First-principles data

hydroxylated α-Al2O3(0001) surface bearing 15.3 bridging OH per nm², reaction O-H* + O-B(OH)2* → (O)2B(OH)* + H2O (condensation; following O-H* + BCl3 → O-BCl2* + HCl and then O-BCl2* + H2O → O-BCl(OH)* + HCl and then O-BCl(OH)* + H2O → O-B(OH)2* + HCl; the grafted B is bonded to one O of the surface), periodic cell with a 1.37 nm² cross section by r2SCAN+rVV10 => TS bond length of the new H-O bond 1.47 Å, TS bond length of the new B-O bond 1.85 Å, TS bond length of the scissile O-H bond 1.02 Å, TS bond length of the scissile B-O bond 1.45 Å, lower limit of the transition-state imaginary vibrational frequency 229 cm^-1
hydroxylated (101) surface of α-cristobalite SiO2, 4.9 OH nm⁻², all single silanols, reaction O-Cu(dmap)* + H2 → O-CuH* + Hdmap (co-reactant's ligand exchange; following O-H* + Cu(dmap)2 → O-Cu(dmap)* + Hdmap; the grafted Cu is bonded to one O and one OH of the surface; dmap = 1-dimethylamino-2-propoxo), 1.63 nm² slab cell by r2SCAN+rVV10 (remark: the reference surface relaxed to a lower form) => transition-state interatomic distance of the H–O bond made in the reaction 1.21 Å, transition-state interatomic distance of the Cu–H bond made in the reaction 1.72 Å, transition-state interatomic distance of the H–H bond broken in the reaction 1.07 Å, d(Cu–O) at the TS (bond cleaved) 1.98 Å, d(Cu–N) at the TS (bond cleaved) 2.08 Å, lower limit of the transition-state imaginary frequency 1223 cm^-1